Simulation summary

crystalline InAlP2 (P-4m2) with 3.4×10²⁰ cm⁻³ of Cd impurities at 3.12% Al-site occupancy, chemically ordered alloy, periodic neutral impurities, r2SCAN lattice of the undoped host, spin-orbit coupling neglected by TASK on r2SCAN geometries (remark: the same calculation in HSE06 missed its lab check; the band edge that is followed isn't the host's outermost in this method) → calculated change in the band gap on doping (between the host-like band edges) -0.039 eV
amorphous Si2N2O whose surface holds 1.7 NH2, 3.4 OH and 3.4 NH per nm², following adsorption of 5.1 HF per nm², lateral cell area of 1.18 nm² by r2SCAN+rVV10 (remark: a rebuilt layer, which a real surface needn't reach; from a provisional projection; one patch of a glass that a learned potential made; the starting surface has a lower form) → mean ICOHP of the intact back bonds to Si before the modification (surface N bonded to 1 H of the added atoms) -8.20 eV, mean ICOHP of the intact back bonds to Si after the modification (surface N bonded to 1 H of the added atoms) -8.54 eV
zinc adatom on rhenium (0001) by transition-state theory on RPBE with r2SCAN+rVV10's prefactor (remark: the same calculation in r2SCAN+rVV10 missed its lab check on barriers) → rate per path of hopping in the easiest direction (25 °C) 3.1e+10 s⁻¹, rate per path of hopping in the easiest direction (100 °C) 7.2e+10 s⁻¹
Ru (P63/mmc), randomly placed Hf atoms on Ru sites, 3.1 per 100 lattice sites by GGA-PBEsol → typical distance from Hf to the nearest Hf 3.71 Å, typical distance from Hf to the nearest Ru 2.68 Å, typical distance from Ru to the nearest Ru 2.61 Å
interstitial oxygen near the interfaces of SiO2 with the two polar faces of 4H-SiC (model 3), 0.7 Å into the amorphous SiO2 from interface 1, the Si face, (0001), of 4H-SiC against SiO2, bonded to 1 C + 1 Si at charge +2, bonded to 2 Si at charge -2 by HSE (remark: one site in one model; a charge may be bound only by the small cell) → net spin moment (charge state -1) 1 μB, length of the O atom's shortest bond, to C (charge state -1) 1.416 Å, intrinsic atomic orbital (IAO) charge of the O atom (charge state -1) -0.61 e, largest Hirshfeld spin of one atom, on Si (charge state -1) 0.18 μB
CO adsorbed on InP(100)-(2×2), ending in P dimers with one H each, molecular adsorbate, areal density 0.72 nm⁻² by r2SCAN+rVV10 (remark: at best metastable, as a reacted form is lower in r2SCAN+rVV10; a bond of the surface opens) → deformation energy of the surface 2.86 eV, deformation energy of the adsorbate 0.07 eV, interaction energy of the deformed adsorbate and surface -3.17 eV, nonlocal dispersion term of the adsorption energy -0.13 eV, zero-point energy change on adsorption 0.09 eV, highest harmonic wavenumber of the adsorbate 1990 cm-1
bare Si(100), with buckled dimers (p(2×2)), band of the Hf-Cl stretch of Cl bonded to Hf (the higher in wavenumber of 2 such; one mode per cell) at the reacting site before the step HfCl3* → HfCl2* + Cl* (earlier: HfCl4 dissociates at its bond to Cl), 1.2 nm² cell by rev-vdW-DF2 → mean length of the stretching bonds 2.306 Å
GaN capped with SiO2 on its polar surfaces, Si atom (bonded to 3 O at 1.58 to 1.79 Å and 1 N at 1.74 Å; 1.9 Å from the defect's centre; 1.0 Å into the amorphous SiO2 from the interface at the N face (000-1) of GaN) at an O vacancy (charge +2; 2.7 Å into the amorphous SiO2 from the interface at the N face (000-1) of GaN) in a stack by PBEsol ΔSCF on HSE06 geometries (remark: atoms' shifts narrowly missed their lab check; one small model of the interface; the frozen core made Si's shifts 12% too large in test molecules) → core-level Si 2p binding-energy shift (relative to the mean line inside the amorphous SiO2 without the defect) 1.35 eV, initial-state part of the Si 2p shift (relative to the mean line inside the amorphous SiO2 without the defect) 2.04 eV, final-state (screening) part of the Si 2p shift (relative to the mean line inside the amorphous SiO2 without the defect) -0.69 eV
IrO2 (P42/mnm), dissolved Au, rich limits set by the pure elements or spontaneous vacancies, ignoring other compounds by optB86b-vdW on r2SCAN geometries (remark: not checked against measurements; this route is in doubt) → equilibrium activation energy of diffusion as an interstitial, from its most stable site (Ir-rich) 3.65 eV, equilibrium activation energy of diffusion as an interstitial, from its most stable site (O-rich) 6.49 eV
monoclinic ZrO2 (P2_1/c, monoclinic), F–Nb defect pair (F_i–Nb_Zr), charge -2, spin 1, about C1 symmetry, nucleus: O with 2 Zr at 2.01 to 2.03 Å and 1 Nb at 2.10 Å, 2.1 Å from the atom with the most spin by DD-PBE0 on HSE06 geometries (remark: the sign means little, as η is near 1) → quadrupole coupling eQVzz/h of ¹⁷O 1.73 MHz
proton dissociation step [Ce(H3SiO4)(H2O)7]^3+ <=> [Ce(H3SiO4)(OH)(H2O)6]^2+ + H^+ in water, ligand, in any protonation state: silicate by LC-ωPBE-D3(BJ)/SMD//B3LYP-D4 with no outer waters and a literature proton hydration energy (remark: the same calculation in ωB97M-V/SMD missed its lab check; the method's mean absolute error on like measurements is 4.1 log units) → pKa at 25 °C -1.6
gaseous ZnMe(Me-amd), name: (N,N'-dimethylacetamidinato)(methyl)zinc by binary-encounter-Bethe (BEB) theory on G0W0 levels//ωB97X-D3(BJ) (remark: not checked against measurements) → total electron-impact ionization cross section at 50 eV 19.9 Å², total electron-impact ionization cross section at 70 eV 21.4 Å², total electron-impact ionization cross section at 100 eV 21.2 Å², total electron-impact ionization cross section at 200 eV 17.6 Å², total electron-impact ionization cross section at 500 eV 10.9 Å², total electron-impact ionization cross section at 1000 eV 6.77 Å²
bare monoclinic HfO2(001), F atom (bonded to B) of intact adsorbed BF3, coverage 0.95 per nm² by PBEsol ΔSCF on r2SCAN+rVV10 geometries (remark: its lab check passed, but had no case like this; the surface is metastable, as it has a lower form; partly dissociated, with a bond stretched by over 18%; at best metastable, as a reacted form is lower; a bond of the surface opens) → core-level F 1s binding energy (from the vacuum level of the adsorbate-free surface, calibrated to one measured line) 692.04 eV
α-cristobalite SiO2(101) surface with a coverage of 4.9 F/nm², etch step (*O)2SiF2 + CF3(g) → (*O)SiF2• + *OCF3 (CF3• breaking the Si-O back bond, from the O side; once the site has reacted with 1 HF), periodic slab with a lateral area of 1.63 nm² by RPBE//r2SCAN+rVV10 (remark: r2SCAN+rVV10 missed its lab check on barriers; a lower path may exist; other bonds change too; semilocal DFT tends to lower or remove radicals' barriers) → activation barrier (from the adsorbed state) 2.83 eV, transition-state energy (relative to the separated reactants) 3.02 eV, reverse barrier 2.35 eV, overall barrier (largest rise from any state to a later one) 3.02 eV
SiHCl3 on the Si-terminated (10-12) surface of NbSi2 precovered with 16.3 F/nm², simulation cell of 1.53 nm² in the surface plane by rev-vdW-DF2 (remark: this method missed its lab check on clean surfaces; the surface itself rearranges; an adsorbed state may be short-lived; the layer has a lower arrangement that the search missed; may include a further rebuilding of the surface) → change in adsorption energy from the clean surface (positive if weaker) 0.11 eV
amorphous Ga-Zn mixed oxide with a molar Ga-to-Zn ratio of 1:1, O atom (bonded to 2 Ga and 1 Zn; 3.02 Å from the defect) at an O vacancy with one H 2.2 Å away (charge -1; as H on metal; the missing O was bonded to 2 Ga and 2 Zn; the metals nearest to the vacant site are Ga at 1.4 Å, Ga at 1.6 Å, Zn at 2.1 Å, Zn at 2.6 Å and Zn at 2.7 Å) by LAK on r2SCAN geometries (remark: such values missed their lab check; a learned potential made the glass; metals trap two of the electrons) → quadrupole coupling C_Q of ¹⁷O 5.21 MHz
Si0.5Ge0.5(100) with Si–OH and Ge–H on every dimer, alternating sides along the dimer row, C atom (in C4F6; bonded to 2 C and F) of reacted hexafluorobutadiene (inserted into a surface Ge-Si bond), 0.82 nm⁻² coverage by r2SCAN+rVV10 (remark: one random arrangement of the alloy; other products may be lower) → shortest bond length C-C 1.33 Å, longest bond length C-C 1.49 Å, bond length C-F 1.36 Å, height above the adsorbate-free surface's top heavy atom 1.4 Å
amorphous In-Ga mixed oxide with a molar In-to-Ga ratio of 2:1, O atom (bonded to 3 In and 1 Ga; 2.82 Å from the defect) at an O vacancy holding two H (charge +2; as one H on metal and a hydroxyl; the missing O was bonded to 1 In and 2 Ga; nearest metals Ga at 1.8 Å, Ga at 2.0 Å, In at 2.6 Å, In at 3.3 Å and In at 3.3 Å) by r²SCAN (remark: such values missed their lab check; a learned potential made the glass; includes a lasting rearrangement of the glass) → quadrupole coupling C_Q of ¹⁷O -1.56 MHz, field-gradient asymmetry η 0.81
amorphous In-Ga-Zn oxide (In:Ga:Zn = 2:1:3), Zn atom (bonded to 4 O; 3.08 Å from the defect) at an O vacancy holding one H (charge -1; as H on metal; the missing O was bonded to 2 In and 2 Zn; nearest metals Zn at 1.5 Å, In at 1.7 Å, Zn at 2.1 Å, In at 2.5 Å and In at 3.5 Å) by LAK on r2SCAN geometries (remark: such values missed their lab check; a learned potential made the glass; it may ionize in a larger cell; metals trap two of the electrons, and in HSE06 such forms are almost never as stable as charge +1) → quadrupole coupling C_Q of ⁶⁷Zn -21.6 MHz
protolysis AlH(CH3)2 + CH3CH(CH3)OH → AlH(CH3CH(CH3)O)(CH3) + CH4 (gas phase) by transition-state theory with Eckart tunneling on ωB97M-V//ωB97X-D3(BJ) (remark: this method missed its lab check on rates; overstated, as the saddle lies below the reactants) → log10 of the rate constant in cm³ molecule⁻¹ s⁻¹ (100 °C, high-pressure limit) -12.6, log10 of the rate constant in cm³ molecule⁻¹ s⁻¹ (200 °C, high-pressure limit) -13.2, log10 of the rate constant in cm³ molecule⁻¹ s⁻¹ (300 °C, high-pressure limit) -13.6, log10 of the rate constant in cm³ molecule⁻¹ s⁻¹ (400 °C, high-pressure limit) -13.8
Al(CH3)2 adsorbed on Al/Ir-terminated IrAl(110) precovered with 7.8 CH3 per nm², 1.02 nm² cell by optB88-vdW//rev-vdW-DF2 (remark: the same calculation in rev-vdW-DF2 missed its lab check on clean surfaces; an adsorbed state may be short-lived) → formation energy (against Al(s), CH4(g) and H2(g)) 1.04 eV, change in adsorption energy from the clean surface (positive if weaker) 1.57 eV
cubic Y2O3, Al dopant on an Y site (Al_Y), Y sublattice position coordinated by 6 O atoms, mean separation 2.28 Å, total spin magnetization 2 μB (charge state +2), 1 μB (charge state +1) by r²SCAN (remark: one charge would lose its carrier to a band) → mass-weighted displacement ΔQ between the charge states (+2/+1) 2.20 amu^½ Å, largest displacement of an atom between the charge states (+2/+1) 0.12 Å
sphalerite ZnSe, vacancy–Al defect pair (V_Zn–Al_Zn), lowest formation energy configuration for each q by r²SCAN (remark: not checked against measurements) → lowest principal value of the elastic dipole (positive if it expands the crystal) (charge 0) -6.9 eV, middle principal value of the elastic dipole (positive if it expands the crystal) (charge 0) -3.8 eV, highest principal value of the elastic dipole (positive if it expands the crystal) (charge 0) -2.6 eV
single aluminum adatom on platinum (111) subjected to 3% in-plane biaxial compression by transition-state theory on RPBE (remark: not checked against measurements; probably depends on the cell's size; the prefactor is assumed, and may be tenfold off) → rate per path of hopping in the easiest direction (25 °C) 3.3e+09 s⁻¹, rate per path of hopping in the easiest direction (100 °C) 1.9e+10 s⁻¹, rate per path of hopping in the easiest direction (250 °C) 1.5e+11 s⁻¹, rate per path of hopping in the easiest direction (400 °C) 4.9e+11 s⁻¹
Ce-substituted Pca2₁ ZrO2, 12.5% of cation sites, (001) thin film, in-plane biaxial strain 0%, one Zr28Ce4O64 quasirandom supercell, homogeneous ferroelectric switching with the path passing through the tetragonal polymorph by r2SCAN+rVV10 → volume per cation site (at the transition state) 34.88 Å³, calculated band gap (at the transition state) 2.5 eV
In2O3 in the amorphous state, O atom (bonded to 4 In at 2.10 to 2.19 Å), sample 7, generated by quenching, no defect introduced by r2SCAN with semicore states (remark: such values missed their lab check; a learned potential made the glass) → quadrupole coupling C_Q of ¹⁷O -1.58 MHz
the aqueous equilibrium [Ti(PO4)(OH)3(H2O)]²⁻ + H3PO4 ⇌ [Ti(HPO4)2(OH)2(H2O)]²⁻ + H2O, ligand, in any protonation state: phosphate by ωB97M-V/SMD//B3LYP-D4 with no outer waters (remark: not checked against measurements, and ωB97M-V/SMD's mean absolute error on binding constants is 9.3 log units) → log10 of the equilibrium constant at 25 °C 13.3, standard Gibbs energy of reaction at 25 °C -75.7 kJ/mol
amorphous 5:1:6 indium-gallium-zinc oxide, O atom (bonded to 1 In, 1 Ga and 2 Zn; 2.58 Å from the defect) at interstitial H (charge -1; as H on metal; nearest metals In at 1.9 Å, In at 2.1 Å, Zn at 2.7 Å, Zn at 2.9 Å and In at 3.1 Å) by HSE06 on r2SCAN geometries (remark: such values missed their lab check; a learned potential made the glass; usually not the lowest form at this charge) → quadrupole coupling C_Q of ¹⁷O -4.03 MHz
amorphous In-Ga-Zn oxide (In:Ga:Zn = 2:1:1), O atom (bonded to 4 In at 2.14 to 2.38 Å), defect-free, quenched sample 8 by LAK on r2SCAN geometries (remark: such values missed their lab check; a learned potential made the glass) → quadrupole coupling C_Q of ¹⁷O 2.75 MHz
Ni/Ni2Al3(10-11) adlayer system with atomic Ni on the Al termination, simulation cell of 1.21 nm² in the surface plane by r2SCAN+rVV10//rev-vdW-DF2 (remark: not checked against measurements; lies above a mixture of thinner and denser layers in rev-vdW-DF2; may include the slab's own magnetism) → mean formation energy per adsorbate (14.9 per nm², against Ni(s)) 0.05 eV, mean formation energy per adsorbate (16.5 per nm², against Ni(s)) 0.06 eV
Ga3AlP4 (P-43m), Ru on Ga's site, an ordered alloy by HSE (remark: less sure for a partly filled d or f shell) → transition level above valence band (+1/0) 0.85 eV, transition level below conduction band (+1/0) 1.44 eV, transition level above valence band (0/-1) 1.47 eV, transition level below conduction band (0/-1) 0.82 eV
one F atom on free-standing graphene with a four-atom hole (one C and its three neighbours) whose 6 rim atoms each carry one H by rev-vdW-DF2 on r2SCAN+rVV10 geometries (remark: r2SCAN+rVV10 missed the one such barrier measured; partly strain, at r2SCAN+rVV10's lattice constant) → energy relative to the free atom (at the transition state for passing through) -2.62 eV, energy relative to ½ F2 (at the transition state for passing through) -1.44 eV, energy relative to an adatom on the pristine sheet (at the transition state for passing through) -0.73 eV